[r2SCAN+rVV10] MnInGaS4 [#160]: elastic constant C11 = 93.5 GPa, elastic constant C12 = 41.8 GPa, elastic constant C13 = 27.8 GPa, elastic constant C33 = 63.3 GPa, elastic constant C44 = 15.6 GPa, elastic constant C14 = -2.1 GPa
[r2SCAN+rVV10] Rb2IrBr2Cl4 [#139]: absorption cross section per particle volume (C_abs/V) for a small sphere immersed in water, 400 to 700 nm = 1.3 μm²/μm³, absorption cross section per particle volume (C_abs/V) for a small sphere immersed in water, 700 to 1350 nm = 2.3 μm²/μm³
[r²SCAN] Eu3ZnNb2O9 [#164]: net magnetic moment μ = 1.40 μ_B/atom
[r²SCAN] ScMn5Ga7 [Imm2]: largest local spin moment inside an integration sphere = 3.52 μ_B
[HSE] LaCeSbO2 [#107]: calculated E_gap = 0.00 eV
[r²SCAN] Ti4MnPt5 [#47]: size of the spin moment per titanium atom with spin-orbit interaction included = 0.60 μ_B, size of the spin moment per manganese atom with spin-orbit interaction included = 3.95 μ_B, net spin magnetic moment including spin–orbit interaction = 1.33 μB per formula unit
[r²SCAN] ScMgZn [#189]: resistivity–mean free path product along the worst axis = 32.4 ×10⁻¹⁶ Ω m²
[r2SCAN+U+rVV10] CoSb2S2O4F12 [P-1]: electron effective mass m* = 7.50 mₑ
[r2SCAN+rVV10] La2AlSb4 [#115]: interband ε_2 at 3 eV = 18, interband ε_2 at 5 eV = 9.0
[r2SCAN+rVV10] RbUOCl4 [#12]: size of the O NMR quadrupolar coupling C_Q = 1.68 MHz, O NQR frequency ν_NQR (highest line) = 0.502 MHz
[r²SCAN] KBC9N3F5 [#14]: B/G ratio = 2.49, longitudinal wave speed c_L = 3.09 km s⁻¹, speed of sound (transverse waves) = 1.58 km s⁻¹, Debye-averaged speed of sound = 1.77 km s⁻¹, θ_D = 215 K, theoretical minimum κ_L = 0.58 W/(m·K)
[r2SCAN+rVV10 shifted to the HSE06 gap] CsBSe3 [#9]: static refractive index n(0) = 2.21, electronic contribution to the dielectric constant = 4.89, index of refraction n for 589 nm light = 2.34, birefringence Δn at long wavelengths = 0.370, optical birefringence at 589 nm = 0.503, Abbe no. = 9.7